When HfTaPdSb3 (I212121) is calculated with r²SCAN+SOC (remark: doubtful), the alloy formation enthalpy from the P-4m2 parent compounds Ta2PdSb3 and Hf2PdSb3 is 8.884 meV per atom.